First-principles data

## a CuInP2S6-type monolayer of CuInP2S6, at -4% biaxial strain, in a form with no polar shift, on the polar form's lattice
DFT-r2SCAN results
remark: not checked against measurements
E_rel (reference: polar phase): 148.00 meV per 10-atom cell

## N2O on clean Ta(110), coverage 0.81 per nm², reacted: split into N2 (on Ta) and O (on Ta), 1 N-O bond opened
r²SCAN+rVV10 results
remark: this method missed its lab check; other products may be lower
reactive adsorption energy E_ads vs. gas-phase adsorbate (more negative = stronger binding): -8.48 eV

## perovskite SrHfO3 supercell of 8 formula units with 1 Sr replaced by Hf and another 1 Sr removed, lowest arrangement found, stress-free, space group Pmm2, pseudocubic axes a ≤ b ≤ c, single domain at 0 K and fixed strain
DFT-PBEsol results
remark: the same calculation in r2SCAN+rVV10 missed its lab check
Tr(ε_static)/3: 29.2
static dielectric constant along a: 37.0
b-axis static k value: 25.8
static permittivity parallel to the c axis: 24.9

## amorphous HfO2 surface bearing 6.7 OH groups per nm², reaction C5H13O2Si* + H2O → C5H14O3Si + H* at a full inhibitor layer of trimethoxy(propyl)silane (bound by Si(nPr)(OMe)3 + H* → SiC5H13O2* + CH4O; 2.5 per nm²), 1.19 nm² cell
optB88-vdW//r²SCAN+rVV10 results
remark: r2SCAN+rVV10 missed its lab check on layers' densities and losses; one patch of a glass that a learned potential made
reaction energy with the products still adsorbed, referenced to the separated reactants: -0.17 eV
overall reaction energy, separated reactants to separated products: 1.27 eV
byproduct desorption energy, E_des: 1.44 eV

## (10-10) face of AlN whose topmost Al atoms each carry one NH2 and whose topmost N atoms each carry one H, gain peak (mostly the N-H stretch of hydrogen-bonded NH bonded to three Al) in the infrared difference spectrum (after less before, reacting groups only, field normal to the surface, 20 cm-1 line width) of the step N-H* + MoO2Cl2 → N-MoO2Cl* + HCl, 0.9 nm² cell
r²SCAN+rVV10 results
remark: the product may have lower forms
band position (harmonic approximation): 3202 cm^-1

## polar orthorhombic (Pca21) Hf0.5Zr0.5O2 with La on 6.25% of the cation sites and F on 3.12% of the anion sites, stress-free, one quasi-random Hf15Zr15La2O62F2 cell
DFT-r2SCAN results
remark: not checked against measurements
Hill-averaged bulk modulus: 198 GPa
shear modulus (Voigt–Reuss–Hill average): 100 GPa

## In2O3 in the amorphous phase, In atom (neighbours O at 2.11, 2.13, 2.16, 2.17 and 2.30 Å; H at 1.89 Å; nearest metal In at 3.16 Å; 1.89 Å from the defect) at interstitial H (charge -1; as H on metal; nearest metals In at 1.9 Å, In at 2.0 Å, In at 2.9 Å, In at 3.1 Å and In at 3.1 Å)
HSE06 ΔSCF on r²SCAN geometries results
remark: not checked against measurements; a learned potential made the glass; usually not the lowest form at this charge; without the cell's charged background, about 0.2 eV higher per unit of positive charge
In 3d core-level binding energy shift relative to the In average in the defect-free film: -0.32 eV

## amorphous Ta2O5 surface bearing 4.7 OH groups per nm², reaction O-[C5H13O2Si]* + HfCl4 → O-HfCl3* + [C5H13O2Si]Cl at a full inhibitor layer of trimethoxy(propyl)silane (bound by Si(nPr)(OMe)3 + H* → SiC5H13O2* + CH4O; 1.6 per nm²), less one molecule per cell,, 1.27 nm² cell
r²SCAN+rVV10 results
remark: one patch of a glass that a learned potential made; the slab has a lower form
interatomic distance between the reacting silicon and chlorine atoms at the transition state: 2.38 Å
interatomic distance between the reacting hafnium and oxygen atoms at the transition state: 2.17 Å
interatomic distance between the reacting silicon and oxygen atoms at the transition state: 1.82 Å
interatomic distance between the reacting hafnium and chlorine atoms at the transition state: 3.03 Å